First-principles data

NdNi2Ge2 [I4/mmm] was studied in GGA-PBEsol, where its net magnetic moment equals 0.7 μB per atom. Within DFT-LDA, MgGeF4 [P1] (remark: doubtful) is found to have a mean electron effective mass of 2.33 electron masses. The Pt_Au defect in CaY2Au2CuIn3 [Cm] (site fraction 1/6) was studied in HSE, where its substitution energy equals -0.9 eV. The Vac_Se^0 defect (site 1 of 3) in Ga8TeSe3S4 [Pm] (32-atom supercell, elemental reference states) was studied in optPBE-vdW (remark: doubtful: it includes the strain energy of another functional's geometry), where its formation energy equals 2.6 eV. Within GGA-PBEsol, the Al_i^0 defect in In3AlP2As2 [P3m1] (32 atoms per supercell) is found to have a calculated gap between filled and empty levels of 0.000 eV. The Vac_Ce^0 defect in Ba2CePtO6 [Fm-3m] (40 atoms per supercell) was studied in GGA-PBEsol (remark: doubtful: the moment doesn't fit the electron count, so bands are partly filled on this k-mesh), where its net spin moment of the cell equals 3.349 μB and its largest spin moment on one atom equals 0.303 μB. Within HSEsol, FeO [Fm-3m] is found to have a net magnetic moment of 2.0 μB per atom. Within DFT-LDA, Ag2PbSnCl6 [R3] (remark: doubtful: it includes the strain energy of another functional's geometry) is found to have a formation energy of -0.9 eV per atom.